Relaxed structures from a DFT study of Hf on Ge's site at the 90° Shockley partial in Ge (Fd-3m)

They can include metastable forms and reference structures, such as a clean host or a free molecule. Learned potentials proposed many of the starting structures, and made any amorphous part.

The defect in the dipole's cell (Ge575Hf), relaxed in r2SCAN:
576
Lattice="19.6782 -19.7375 0.0104 21.9969 19.7375 -0.0297 0 0 16.0607" pbc="T T T"
Ge 20.499 -16.856 0.012
Ge 22.781 -16.017 0.012
Ge 15.717 -13.587 0.01
Ge 22.693 -13.558 0.009
Ge 18.038 -12.749 0.012
Ge 24.973 -12.691 0.006
Ge 11.005 -10.307 0.019
Ge 18.016 -10.28 0.01
Ge 24.951 -10.247 0.003
Ge 20.34 -9.455 0.007
Ge 20.377 -6.992 0.008
Ge 27.278 -6.983 -0.006
Ge 15.734 -6.164 0.003
Ge 22.703 -6.165 0.004
Ge 29.588 -6.185 0.014
Ge 8.614 -6.145 0.009
Ge 15.84 -3.694 0.004
Ge 22.817 -3.704 0.006
Ge 29.643 -3.739 0.028
Ge 3.829 -2.876 0.017
Ge 18.214 -2.883 0.003
Ge 25.149 -2.876 -0.003
Ge 31.892 -2.747 0.003
Ge 18.533 -0.43 0.011
Ge 1.129 0.415 0.023
Ge 20.87 0.414 -0.005
Ge 28.176 2.83 -0.003
Ge 35.479 2.78 -0.006
Ge 7.671 2.918 -0.005
Ge 21.155 2.867 0.005
Ge 14.358 3.017 0.016
Ge 30.581 3.607 0.045
Ge 23.5 3.701 0.008
Ge 37.789 3.68 -0.011
Ge 16.661 3.762 0.003
Ge 30.632 6.103 0.035
Ge 16.721 6.198 0.002
Ge 23.61 6.163 0.003
Ge 32.988 6.921 -0.003
Ge 19.027 7.002 -0.003
Ge 25.95 6.976 0.009
Ge 19.049 9.449 -0.005
Ge 25.982 9.445 0
Ge 14.456 10.26 0.012
Ge 21.352 10.28 -0.009
Ge 28.315 10.262 0.01
Ge 14.429 12.695 0.033
Ge 21.317 12.737 -0.016
Ge 28.291 12.74 -0.006
Ge 23.62 13.564 -0.015
Ge 23.524 16.024 -0.02
Ge 3.494 -0.413 0.078
Ge 7.95 0.45 0.072
Ge 13.928 0.639 0.277
Ge 32.751 -0.421 0.979
Ge 11.607 0.648 1.307
Ge 11.041 3 1.841
Ge 12.201 -6.085 1.944
Ge 12.238 -3.579 1.876
Ge 35.003 -0.644 1.863
Ge 8.716 7.073 1.935
Ge 17.033 -16.859 2.012
Ge 19.329 -16.019 2.019
Ge 19.228 -13.561 2.016
Ge 26.124 -13.523 1.998
Ge 14.499 -12.804 2.02
Ge 21.532 -12.734 2.014
Ge 14.5 -10.305 2.012
Ge 21.502 -10.276 2.011
Ge 28.381 -10.241 1.979
Ge 16.839 -9.468 2.02
Ge 30.696 -9.487 1.997
Ge 9.839 -9.438 2.028
Ge 23.806 -9.44 2.012
Ge 30.693 -7.066 2.001
Ge 16.878 -6.988 2.023
Ge 23.837 -6.988 2.011
Ge 9.846 -6.928 2.013
Ge 19.224 -6.173 2.018
Ge 26.147 -6.168 2.003
Ge 32.954 -6.192 2.04
Ge 5.035 -3.686 2.03
Ge 19.335 -3.706 2.023
Ge 26.244 -3.715 2.007
Ge 32.924 -3.73 2.041
Ge 35.25 -3.055 2.003
Ge 21.685 -2.877 2.013
Ge 28.557 -2.912 2.039
Ge 7.358 -2.826 2.042
Ge 14.684 -2.819 1.989
Ge 21.959 -0.421 2.011
Ge 28.808 -0.449 2.001
Ge 17.499 0.418 2.04
Ge 24.321 0.414 1.981
Ge 39.352 0.415 1.951
Ge 4.261 2.888 2.013
Ge 17.72 2.875 2.014
Ge 24.645 2.866 2.014
Ge 34.158 3.512 2.003
Ge 20.041 3.701 2.014
Ge 27.032 3.659 2.022
Ge 6.507 3.771 1.979
Ge 13.271 3.896 1.997
Ge 34.155 6.039 2
Ge 27.119 6.139 2.015
Ge 20.147 6.158 2.006
Ge 13.298 6.302 2.007
Ge 15.608 7.032 2.008
Ge 22.465 6.993 2.007
Ge 29.503 9.438 2.021
Ge 15.611 9.46 2.009
Ge 22.501 9.455 2.002
Ge 17.906 10.274 1.999
Ge 24.821 10.282 2.004
Ge 17.869 12.717 1.991
Ge 24.796 12.749 1.998
Ge 20.154 13.554 1.991
Ge 27.117 13.583 2.001
Ge 20.055 16.006 1.977
Ge 22.332 16.848 1.983
Ge 22.006 19.309 1.982
Ge 15.183 -0.388 2.086
Ge 4.668 0.437 2.085
Ge 31.683 2.777 2.123
Ge 29.478 6.937 2.052
Ge 7.083 -0.355 2.196
Ge 31.084 0.364 2.528
Ge 11.745 -0.358 3.611
Ge 11.135 -2.766 3.911
Ge 35.904 0.388 3.898
Ge 9.884 3.855 3.861
Ge 9.871 6.279 3.919
Ge 20.506 -16.851 4.027
Ge 22.786 -16.011 4.03
Ge 15.732 -13.577 4.022
Ge 22.687 -13.56 4.022
Ge 18.051 -12.747 4.024
Ge 24.975 -12.728 4.016
Ge 11.008 -10.303 4.03
Ge 18.024 -10.282 4.022
Ge 24.939 -10.284 4.014
Ge 20.346 -9.46 4.02
Ge 27.232 -9.465 3.995
Ge 13.337 -9.431 4.01
Ge 20.381 -6.998 4.02
Ge 27.237 -7.038 4.008
Ge 13.355 -6.925 3.987
Ge 29.546 -6.303 4.004
Ge 22.701 -6.167 4.018
Ge 8.685 -6.054 4.032
Ge 15.718 -6.133 4.028
Ge 29.574 -3.897 4.021
Ge 36.356 -3.801 4.033
Ge 15.795 -3.651 4.036
Ge 22.809 -3.709 4.017
Ge 8.673 -3.532 4.024
Ge 3.802 -2.884 4.026
Ge 18.191 -2.867 4.033
Ge 25.13 -2.884 4.012
Ge 3.469 -0.421 4.03
Ge 25.361 -0.426 4.01
Ge 38.263 -0.433 3.957
Ge 1.138 0.423 4.002
Ge 27.679 0.38 3.987
Ge 35.501 2.841 3.985
Ge 14.294 2.906 3.982
Ge 21.159 2.87 4.023
Ge 7.618 3.017 4.014
Ge 16.608 3.703 4.016
Ge 23.504 3.703 4.019
Ge 37.82 3.694 3.989
Ge 16.701 6.155 4.01
Ge 23.616 6.17 4.014
Ge 32.998 6.925 4.015
Ge 19.009 6.977 4.01
Ge 25.959 6.989 4.015
Ge 12.16 7.072 4.011
Ge 19.04 9.428 4.002
Ge 12.154 9.491 4.013
Ge 25.999 9.467 4.01
Ge 14.459 10.269 4.007
Ge 21.342 10.267 4.008
Ge 28.336 10.306 4.017
Ge 14.438 12.703 4.012
Ge 21.309 12.725 3.999
Ge 28.337 12.8 4.006
Ge 16.73 13.503 4.015
Ge 23.61 13.555 4.001
Ge 23.507 16.013 3.992
Ge 18.915 16.843 3.99
Ge 31.798 -2.979 4.13
Ge 18.501 -0.413 4.094
Ge 14.041 0.443 4.067
Ge 20.869 0.416 4.051
Ge 28.163 2.818 4.057
Ge 30.639 6.097 4.089
Ge 30.602 3.596 4.161
Ge 8.046 0.629 4.301
Ge 31.201 -0.661 4.781
Ge 10.358 0.639 5.341
Ge 28.905 -0.646 5.818
Ge 34.951 -0.46 5.94
Ge 10.919 2.981 5.87
Ge 17.022 -16.861 6.036
Ge 19.322 -16.026 6.038
Ge 19.224 -13.567 6.036
Ge 26.118 -13.512 6.039
Ge 14.557 -12.74 6.03
Ge 21.528 -12.743 6.034
Ge 14.53 -10.262 6.016
Ge 21.492 -10.286 6.031
Ge 28.384 -10.26 5.998
Ge 23.796 -9.46 6.023
Ge 30.684 -9.465 6.029
Ge 9.838 -9.442 6.04
Ge 16.863 -9.447 6.028
Ge 16.896 -6.978 6.025
Ge 23.817 -7.013 6.026
Ge 30.683 -7.044 6.031
Ge 9.846 -6.937 6.036
Ge 32.985 -6.278 6.047
Ge 19.238 -6.168 6.027
Ge 26.122 -6.209 6.017
Ge 12.196 -6.092 6.012
Ge 26.181 -3.774 6.024
Ge 5.015 -3.704 6.027
Ge 19.349 -3.706 6.028
Ge 12.226 -3.588 5.987
Ge 28.482 -3.03 6.007
Ge 21.697 -2.875 6.028
Ge 35.187 -2.934 6.003
Ge 7.318 -2.821 6.02
Ge 21.992 -0.423 6.047
Ge 24.325 0.425 6.034
Ge 39.395 0.418 5.966
Ge 4.262 2.899 6.029
Ge 17.704 2.871 6.031
Ge 24.632 2.878 6.034
Ge 13.23 3.741 5.997
Ge 20.034 3.694 6.028
Ge 27.003 3.69 6.035
Ge 34.325 3.673 6.032
Ge 6.514 3.791 6.043
Ge 34.234 6.147 6.018
Ge 13.265 6.187 6.002
Ge 20.141 6.156 6.022
Ge 27.107 6.161 6.031
Ge 8.729 7.045 5.955
Ge 15.573 6.985 6.009
Ge 22.463 6.984 6.022
Ge 15.596 9.425 6.006
Ge 22.498 9.446 6.016
Ge 29.494 9.464 6.032
Ge 17.901 10.233 6.011
Ge 24.818 10.27 6.018
Ge 17.882 12.672 6.005
Ge 24.788 12.737 6.009
Ge 20.156 13.549 6.005
Ge 27.105 13.568 6.011
Ge 20.073 16.007 5.997
Ge 22.35 16.851 6.004
Ge 22.065 19.319 5.995
Ge 32.968 -3.859 6.065
Ge 14.64 -2.817 6.071
Ge 6.797 -0.383 6.129
Ge 4.489 0.431 6.069
Ge 17.331 0.426 6.108
Ge 32.001 2.814 6.134
Ge 29.457 6.978 6.056
Ge 14.902 -0.349 6.209
Ge 32.683 0.406 6.343
Ge 10.227 -0.39 7.621
Ge 10.854 -2.803 7.917
Ge 27.933 0.352 7.904
Ge 36.046 0.371 7.944
Ge 9.886 3.839 7.912
Ge 22.779 -16.019 8.048
Ge 15.733 -13.568 8.046
Ge 22.691 -13.561 8.043
Ge 18.052 -12.739 8.047
Ge 24.97 -12.695 8.039
Ge 11.01 -10.295 8.049
Ge 18.022 -10.271 8.042
Ge 24.946 -10.253 8.034
Ge 13.348 -9.455 8.027
Ge 20.345 -9.451 8.04
Ge 27.249 -9.436 8.007
Ge 13.382 -6.966 8.003
Ge 20.379 -6.989 8.041
Ge 27.272 -6.997 8.022
Ge 15.738 -6.16 8.036
Ge 22.704 -6.164 8.037
Ge 29.581 -6.203 8.039
Ge 8.614 -6.143 8.041
Ge 29.621 -3.76 8.038
Ge 36.347 -3.808 7.981
Ge 8.53 -3.666 8.029
Ge 15.843 -3.69 8.037
Ge 22.811 -3.702 8.041
Ge 18.218 -2.879 8.039
Ge 25.142 -2.876 8.03
Ge 25.518 -0.43 7.986
Ge 38.35 -0.441 7.986
Ge 20.884 0.414 8.044
Ge 28.206 2.821 8.002
Ge 35.527 2.813 8.039
Ge 7.668 2.917 8.026
Ge 21.155 2.868 8.04
Ge 14.355 3.018 8.047
Ge 23.499 3.7 8.042
Ge 37.827 3.702 8.031
Ge 16.657 3.766 8.032
Ge 30.647 6.103 8.039
Ge 16.717 6.204 8.027
Ge 23.608 6.163 8.035
Ge 9.862 6.261 7.964
Ge 33.001 6.936 8.024
Ge 12.16 7.035 8.005
Ge 19.025 7 8.029
Ge 25.948 6.976 8.039
Ge 19.048 9.446 8.027
Ge 25.981 9.446 8.031
Ge 12.157 9.456 8.01
Ge 14.469 10.22 8.02
Ge 21.35 10.28 8.022
Ge 28.311 10.271 8.04
Ge 14.457 12.64 8.024
Ge 21.317 12.736 8.017
Ge 28.288 12.747 8.025
Ge 16.732 13.493 7.996
Ge 23.62 13.565 8.019
Ge 23.525 16.025 8.017
Ge 18.912 16.829 7.998
Ge 20.497 -16.856 8.052
Ge 31.938 -3.017 8.102
Ge 3.83 -2.875 8.053
Ge 3.494 -0.412 8.123
Ge 18.541 -0.427 8.053
Ge 1.128 0.415 8.081
Ge 7.947 0.449 8.102
Ge 30.618 3.602 8.064
Ge 13.927 0.639 8.308
Ge 32.55 -0.676 8.539
Ge 11.605 0.647 9.336
Ge 34.781 -0.652 9.757
Ge 12.237 -3.579 9.907
Ge 11.04 2.999 9.872
Ge 26.121 -13.528 10.03
Ge 21.53 -12.735 10.048
Ge 14.502 -10.302 10.044
Ge 21.502 -10.277 10.044
Ge 28.375 -10.252 10.011
Ge 30.686 -9.498 10.029
Ge 23.806 -9.439 10.044
Ge 30.684 -7.08 10.033
Ge 23.84 -6.987 10.043
Ge 9.846 -6.928 10.044
Ge 26.151 -6.167 10.032
Ge 12.201 -6.085 9.976
Ge 33.017 -3.974 10.043
Ge 26.247 -3.714 10.037
Ge 35.242 -3.042 10.002
Ge 14.683 -2.818 10.021
Ge 28.828 -0.458 10.034
Ge 24.396 0.406 10.023
Ge 39.329 0.405 10.042
Ge 4.261 2.886 10.048
Ge 17.717 2.882 10.046
Ge 24.661 2.862 10.038
Ge 34.176 3.523 10.037
Ge 27.049 3.647 10.035
Ge 20.04 3.702 10.047
Ge 6.506 3.768 10.012
Ge 13.27 3.896 10.028
Ge 34.158 6.047 10.028
Ge 27.126 6.131 10.035
Ge 20.145 6.158 10.038
Ge 13.296 6.301 10.038
Ge 15.607 7.03 10.039
Ge 22.464 6.993 10.039
Ge 8.713 7.064 9.967
Ge 29.504 9.437 10.041
Ge 15.611 9.456 10.042
Ge 22.499 9.455 10.034
Ge 17.905 10.272 10.031
Ge 24.82 10.281 10.035
Ge 17.868 12.714 10.025
Ge 24.796 12.747 10.03
Ge 20.152 13.553 10.024
Ge 27.116 13.582 10.035
Ge 20.053 16.003 10.015
Ge 22.33 16.846 10.021
Ge 21.993 19.307 10.045
Ge 17.027 -16.866 10.065
Ge 19.325 -16.022 10.061
Ge 19.226 -13.564 10.053
Ge 14.501 -12.8 10.053
Ge 16.841 -9.466 10.053
Ge 9.839 -9.438 10.059
Ge 16.881 -6.985 10.056
Ge 32.998 -6.369 10.063
Ge 19.228 -6.171 10.052
Ge 5.035 -3.687 10.065
Ge 19.34 -3.702 10.059
Ge 21.693 -2.874 10.051
Ge 28.564 -2.914 10.054
Ge 7.358 -2.827 10.075
Ge 15.182 -0.386 10.118
Ge 22.007 -0.421 10.052
Ge 4.673 0.435 10.124
Ge 17.497 0.424 10.074
Ge 31.713 2.792 10.134
Ge 29.483 6.936 10.06
Ge 7.086 -0.355 10.23
Ge 31.153 0.368 10.164
Ge 11.744 -0.358 11.641
Ge 11.134 -2.767 11.942
Ge 9.885 3.853 11.893
Ge 24.978 -12.723 12.048
Ge 24.945 -10.277 12.046
Ge 27.239 -9.455 12.027
Ge 13.333 -9.435 12.042
Ge 27.251 -7.021 12.038
Ge 13.353 -6.929 12.018
Ge 29.561 -6.271 12.04
Ge 31.902 -3.137 12.034
Ge 25.155 -2.873 12.048
Ge 38.105 -0.451 11.989
Ge 35.636 0.28 11.958
Ge 1.143 0.422 12.043
Ge 35.437 2.77 12.038
Ge 14.293 2.907 12.012
Ge 7.62 3.015 12.046
Ge 16.605 3.71 12.05
Ge 23.514 3.699 12.044
Ge 37.768 3.655 12.03
Ge 16.697 6.163 12.047
Ge 23.621 6.166 12.041
Ge 9.871 6.276 11.951
Ge 32.992 6.916 12.046
Ge 19.008 6.979 12.043
Ge 25.965 6.982 12.04
Ge 12.158 7.069 12.042
Ge 19.037 9.43 12.036
Ge 12.152 9.487 12.046
Ge 26.001 9.461 12.037
Ge 21.339 10.268 12.04
Ge 28.34 10.296 12.045
Ge 21.306 12.725 12.033
Ge 28.339 12.793 12.036
Ge 16.721 13.51 12.041
Ge 23.608 13.552 12.034
Ge 23.503 16.009 12.027
Ge 18.897 16.844 12.019
Ge 20.507 -16.852 12.064
Ge 22.787 -16.009 12.064
Ge 15.706 -13.608 12.057
Ge 22.689 -13.557 12.055
Ge 18.031 -12.764 12.058
Ge 11.006 -10.31 12.061
Ge 18.016 -10.294 12.055
Ge 20.341 -9.465 12.052
Ge 20.384 -7 12.052
Ge 22.708 -6.163 12.051
Ge 8.685 -6.057 12.063
Ge 15.716 -6.135 12.06
Ge 29.591 -3.849 12.052
Ge 36.337 -3.789 12.052
Ge 15.794 -3.652 12.068
Ge 22.825 -3.704 12.051
Ge 8.673 -3.535 12.055
Ge 3.799 -2.887 12.061
Ge 18.19 -2.865 12.064
Ge 3.472 -0.424 12.068
Ge 18.507 -0.411 12.121
Ge 25.467 -0.423 12.064
Ge 14.038 0.444 12.096
Ge 20.881 0.414 12.076
Ge 27.829 0.379 12.093
Ge 28.176 2.833 12.081
Ge 21.167 2.869 12.05
Ge 30.634 6.098 12.092
Ge 14.466 10.239 12.06
Ge 14.449 12.66 12.085
Ge 31.832 -0.73 12.209
Ge 30.586 3.607 12.174
Ge 8.053 0.628 12.332
Ge 10.362 0.64 13.374
Ge 10.921 2.982 13.902
Ge 14.51 -10.292 14.047
Ge 28.382 -10.261 14.029
Ge 26.148 -6.176 14.048
Ge 12.194 -6.095 14.042
Ge 12.225 -3.591 14.017
Ge 35.176 -2.93 14.032
Ge 7.319 -2.823 14.05
Ge 29.126 -0.56 13.981
Ge 34.516 -0.535 14.026
Ge 39.334 0.399 13.964
Ge 13.232 3.741 14.029
Ge 13.266 6.187 14.035
Ge 8.729 7.045 13.985
Ge 22.467 6.982 14.05
Ge 22.499 9.445 14.045
Ge 17.896 10.241 14.044
Ge 24.821 10.266 14.046
Ge 17.871 12.682 14.035
Ge 24.79 12.733 14.038
Ge 20.149 13.552 14.037
Ge 27.108 13.562 14.041
Ge 20.055 16.009 14.029
Ge 22.336 16.849 14.033
Ge 22.028 19.315 14.01
Ge 17.002 -16.876 14.062
Ge 19.307 -16.033 14.067
Ge 19.218 -13.572 14.066
Ge 26.12 -13.511 14.069
Ge 14.514 -12.783 14.062
Ge 21.525 -12.741 14.064
Ge 21.497 -10.282 14.062
Ge 16.847 -9.466 14.058
Ge 30.679 -9.465 14.06
Ge 9.837 -9.449 14.07
Ge 23.803 -9.448 14.053
Ge 16.888 -6.991 14.054
Ge 23.837 -6.996 14.057
Ge 30.674 -7.046 14.068
Ge 9.845 -6.942 14.066
Ge 32.966 -6.273 14.098
Ge 19.232 -6.175 14.056
Ge 32.961 -3.852 14.112
Ge 5.017 -3.709 14.056
Ge 19.349 -3.711 14.056
Ge 26.241 -3.732 14.052
Ge 21.7 -2.876 14.056
Ge 28.554 -2.943 14.059
Ge 14.638 -2.817 14.1
Ge 22.004 -0.424 14.068
Ge 4.501 0.432 14.096
Ge 17.326 0.426 14.13
Ge 24.344 0.42 14.056
Ge 4.267 2.899 14.059
Ge 17.706 2.871 14.06
Ge 24.637 2.875 14.061
Ge 34.202 3.576 14.067
Ge 20.038 3.695 14.054
Ge 27.005 3.689 14.068
Ge 6.517 3.792 14.073
Ge 34.185 6.077 14.051
Ge 20.143 6.156 14.05
Ge 27.108 6.158 14.06
Ge 15.572 6.988 14.056
Ge 29.463 6.961 14.084
Ge 15.593 9.428 14.067
Ge 29.496 9.449 14.061
Ge 6.804 -0.385 14.159
Ge 14.899 -0.349 14.236
Ge 31.832 2.692 14.152
Hf 31.79 0.024 14.645
Ge 10.23 -0.391 15.653
Ge 10.855 -2.804 15.947
Ge 35.936 0.332 15.888
Ge 9.888 3.842 15.943
Ge 27.252 -9.426 16.036
Ge 13.379 -6.972 16.032
Ge 36.331 -3.804 16.017
Ge 25.481 -0.427 16.038
Ge 38.282 -0.438 15.982
Ge 27.879 0.364 15.968
Ge 9.864 6.264 15.995
Ge 12.162 7.038 16.036
Ge 12.158 9.46 16.04
Ge 16.721 13.501 16.029
Ge 18.897 16.838 16.03
Ge 13.341 -9.463 16.056
Ge 8.531 -3.668 16.059
